Simulation summary

Within r2SCAN+rVV10, rhombohedral LiPu<sub>3</sub>Br<sub>8</sub> (R-3m, rhombohedral) is found to have a formation energy from the elements of -1.8 eV atom⁻¹.

Within r2SCAN+rVV10, the (100) facet of orthorhombic SrBi<sub>2</sub>Ta<sub>2</sub>O<sub>9</sub> (strontium bismuth tantalum oxide) (Cmc2<sub>1</sub>, orthorhombic) (O-terminated, with Bi beneath, from the bulk band edges) is found to have an ionisation energy of 5.2 eV.

Within DFT (r2SCAN), the tetragonal Ca<sub>5</sub>Ge<sub>3</sub>(101) surface (I4/mcm, tetragonal) (Ca-terminated, with Ge beneath) is found to have a workfunction of 3.3 eV.

The (010) surface of MgH2Se2O8 (P21/c) (ending in half a plane of O over Se, O, half a plane of O, O, H, Mg, H, O, 2 O, O, Se, Se, O, 2 O and O) was studied in DFT (r2SCAN), where its outward relaxation of surface O atoms relative to the slab center equals -0.09 Å.